DFT results

Formula	Space group	System	Theory	Remark	Result
Mn2V2O7 (manganese pyrovanadate)	C2/m	neutral Vac_O (3-fold site), cell size N_atoms = 33	LDA+U	-	net spin moment of the cell 32 μB; largest spin moment on one atom 4.449 μB
HfC (hafnium monocarbide)	P63mc	Bi_Hf (5-fold site), site fraction 1/16	DFT (PBE)	doubtful: the moment doesn't fit the electron count, so bands are partly filled on this k-mesh	theoretical gap between filled and empty levels 0.000 eV
Co6MoTa	P4/mmm	-	DFT (PBE)	-	density of states within about 0.4 eV of the Fermi level 0.922 states/eV per atom; spin polarisation near the Fermi level -7.54 %; largest spin moment on one atom 0.277 μB
NbTiGe2Si2	C2	-	DFT (PBEsol)	doubtful: it includes the strain energy of another functional's geometry	formation energy -0.54 eV/atom
Li4NH (lithium nitride hydride)	I41/a	(001) slab, 9.8 Å thin film	HSE06@PBE	-	ionization energy 3.22 eV
Ag3Cu3AlSn	Pm	neutral Al-on-Cu antisite (site 3 of 3), 32-atom cell, from the pure elements	r2SCAN meta-GGA	-	formation energy -0.07 eV
CoFeB2	I-4m2	-	DFT (PBEsol)	-	net magnetic moment 0.38 μB/atom
GeSi5	P2/m	As_Ge, site fraction 1/4	DFT (PBEsol)	-	substitution energy 0.36 eV
CdGeN2 (cadmium germanium nitride)	R3m	(11-20) slab, 8.4 Å thin film	DFT (PBE)	-	surface energy 0.54 J/m2
Zr6CN5	P2/m	-	r2SCAN meta-GGA	-	lattice constant a 5.653 Å; lattice constant b 3.261 Å; lattice constant c 7.970 Å
Ni2ZnO4	Fd-3m	-	DFT (PBEsol)	-	net magnetic moment 0.28 μB/atom
Ni2Pt(100) surface	Immm	4.0 Å thin film	MEAM (force field)	-	surface energy 2.03 J/m2